[DFT-HSE06] Ba₂SrGa₂ (P3̄m1, no. 164): incompressibility = 17 GPa
[DFT (LDA)] Fr₂K₂OI₂ (I4/mmm, no. 139): m_e* = 0.28 m_0
[DFT-PBEsol] Mn₂CoSn (F4̄3m, no. 216), +2.4% uniaxial strain along [111] (remark: doubtful): density of states N(E) averaged over approximately E_F ± 0.2 eV = 1.057 states/eV per atom, mean Fermi velocity ⟨v_F⟩ = 1.058 10⁵ m/s, spin polarization ratio near the Fermi energy = 80.15 %, maximum local spin moment = 2.999 μ_B, strain energy E_s = 4.849 meV/atom, tension-positive uniaxial stress = 5.127 GPa
[DFT-PBEsol] NaSrAt3 (P63/mmc), at 3 GPa: lowest zone-centre optic mode frequency (negative when imaginary) = -71.02 cm-1, average ε_∞ = 4.734, mean long-wavelength refractive index = 2.176, n_e − n_o = -0.130
[DFT (LDA)] Li₉BiSb₂ (Immm, no. 71): enthalpy of formation = -0.66 eV atom⁻¹
[Tersoff (force field)] ordered Ge₀.₆₂₅Si₀.₃₇₅ (Pm, no. 6), +1.2% biaxial strain in the (001) plane: strain energy E_s = 3.509 meV/atom, direction-averaged in-plane stress σ_ip (positive for tension) = 2.129 GPa
[DFT (LDA)] BeZn2S3 (Imm2): enthalpy of formation = -1.00 eV atom⁻¹
[DFT-PBEsol] LT-TiPtGe (remark: without LO-TO splitting): highest phonon wavenumber at q = 0 (without LO–TO splitting) = 248 cm-1
[r²SCAN+SOC] Nb4VCrC2N4 (Cm), +3% biaxial strain in the (100) plane: density of states N(E) averaged over approximately E_F ± 0.4 eV = 0.384 states/eV per atom, strain energy E_s = 37.67 meV/atom, direction-averaged in-plane stress σ_ip (positive for tension) = 19.03 GPa
[PET-OMat-S (machine-learned potential)] GaAl₂As₂P (Cm, no. 8): Debye temperature from elastic constants = 391.0 K
[rVV10] Al2S2BrI (Pmm2) (remark: doubtful): hole effective mass (harmonic mean over directions) = 0.500 m_0
[DFT-PBEsol] CuGaI₄ (I4̄, no. 82) (remark: without LO-TO splitting): highest phonon wavenumber at q = 0 (without LO–TO splitting) = 210 cm-1